Computed values

## F-modified TiN(100) (5.6 F nm⁻² added to the bare surface), recoil ejection of TiF from the surface, COM kick to TiF along the outward normal, E_recoil = 8.993 eV, 5 Ti-N bonds to slab, group's Ti at depth 1.79 Å from topmost atom, A_cell = 0.71 nm², T = 0 K, one run
r2SCAN molecular dynamics results
Δz(TiF, t = 10.15 fs): 0.510 Å
Δz(TiF, t = 21.66 fs): 1.04 Å
Δz(TiF, t = 34.67 fs): 1.54 Å
Δz(TiF, t = 50.7 fs): 2.03 Å
Δz(TiF, t = 70.35 fs): 2.51 Å
Δz(TiF, t = 95.61 fs): 3.05 Å